Formula  Symmetry  System  Functional  Remark  ΔE_f [eV]
AgAlCu2  P4mm  neutral Vac_Ag, 32-atom supercell, elemental reference states  PET-MAD-S 1.6 (machine-learned potential)  -  0.92
La2Te5  Cmcm  neutral La interstitial, 28-atom cell, La-rich  HSE06+D3(BJ)  doubtful: it includes the strain energy of another functional's geometry  0.79
Hf2NiPdSi4  Pm  neutral Pd_Si (site 3 of 4), 32-atom supercell, elemental reference states  PET-OMat-S (machine-learned potential)  -  0.43
GeN8Si2Sn3  R3m  neutral Vac_N (next to 1 Ge), 28-atom supercell, elemental reference states  PBEsol  -  1.66
PtSi2Zr2  Immm  neutral Pt_Si, 35-atom supercell, elemental reference states  rMS-RPBEl  doubtful: it includes the strain energy of another functional's geometry  0.38
Hf2NbO8Ti  P1  neutral Vac_O (site 3 of 4), 36-atom supercell, elemental reference states  MACE-MPA-0 (machine-learned potential)  -  6.05
SrS2  C2/c  neutral S interstitial, 24-atom cell, Sr-rich  HSE06  doubtful: it includes the strain energy of another functional's geometry  3.51
SrCuTeO6  P312  neutral O vacancy, 27-atom cell, from the pure elements  r2SCAN  doubtful: the cells may differ in a second way, such as a distortion that only some of them made, so their differences needn't come from the stated change  0.07
Al2Ga5InN8  C222  neutral H_i, 32-atom supercell, elemental reference states  LDA  doubtful: it includes the strain energy of another functional's geometry  2.30
As2Au3CsRb2  R-3m  neutral Cs_Rb, 32-atom supercell, elemental reference states  r2SCAN  -  0.01
NbO5Ta  Pm  neutral Vac_Ta, 28-atom supercell, elemental reference states  revTPSS  doubtful: it includes the strain energy of another functional's geometry  16.61
Fr2H4Pt  I4/mmm  neutral Vac_Fr, 28-atom supercell, elemental reference states  SCAN+rVV10  doubtful: it includes the strain energy of another functional's geometry  3.96
Y2IrNiAl  Imm2  neutral Y vacancy, 30-atom cell, from the pure elements  BEEF-vdW  doubtful: it includes the strain energy of another functional's geometry  2.79
ordered Ba0.5Sr0.5Zn  R3m  neutral Vac_Zn (site 2 of 2), 28-atom supercell, elemental reference states  r²SCAN+SOC  -  0.85
Fe2S2Tl  I4/mmm  neutral S_Tl, 25-atom supercell, elemental reference states  PBEsol  -  1.00
Al2Ga6NP7  Pm  neutral Vac_P (site 5 of 7), 32-atom supercell, elemental reference states  r2SCAN  -  3.48
AgBa2In7  P-4m2  neutral Vac_In (site 4 of 5), 30-atom supercell, elemental reference states  PBEsol  doubtful: a label or description may not fit the structure that was computed  0.63
AlAuS2  P42/m  neutral Vac_Al, 32-atom supercell, elemental reference states  HSE06  doubtful: it includes the strain energy of another functional's geometry  6.28
CGe2Sn  P-6m2  neutral C_i, 32-atom supercell, elemental reference states  r²SCAN+D3(BJ)  doubtful: it includes the strain energy of another functional's geometry  3.33
NTi3  P6322  neutral Ar_i, nitrogen-rich, 24 atoms/cell  PBEsol  -  5.89
BrCl5PtTl2  I4mm  neutral H_i, 36-atom supercell, elemental reference states  PBEsol  -  0.57
LaO6OsRa2  Fm-3m  neutral Vac_Ra, 30-atom supercell, elemental reference states  r2SCAN  not the ground state; doubtful  6.03
Cu5Rh  R32  neutral Vac_Cu (next to 9 Cu and 3 Rh), copper-rich, 24 atoms/cell  SCAN+rVV10  doubtful: it includes the strain energy of another functional's geometry  1.51
PtSi4TiZr2  Pm  neutral Vac_Pt, 32-atom supercell, elemental reference states  PBEsol  -  1.97
Ca3LaMg4  P4/mmm  neutral La_Mg (next to 4 Ca and 4 La), 32-atom supercell, elemental reference states  r2SCAN  -  0.35
Au14CuGe  Amm2  neutral Vac_Au (site 3 of 7), 32-atom supercell, elemental reference states  LDA  doubtful: it includes the strain energy of another functional's geometry  0.85
PdSb4Si2Ti8  C2  neutral O_i, 30-atom supercell, elemental reference states  HSE06  doubtful: it includes the strain energy of another functional's geometry  -2.65
CsO2Tl  R-3m  neutral Tl_Cs, 28-atom supercell, elemental reference states  r2SCAN  -  1.05
AlSn2Zr5  C2/c  neutral Zr_i, 32-atom supercell, elemental reference states  PET-OMat-S (machine-learned potential)  -  3.38
Be2Hg2STe3  Pmm2  neutral Vac_S, 32-atom supercell, elemental reference states  r²SCAN+D4  doubtful: it includes the strain energy of another functional's geometry  1.68
Ca2Sb3Sr3  P63/mcm  neutral O_i, 32-atom supercell, elemental reference states  r2SCAN  -  -5.38
C2In3La9  P-3m1  neutral N_i, 28-atom supercell, elemental reference states  r2SCAN  -  -3.42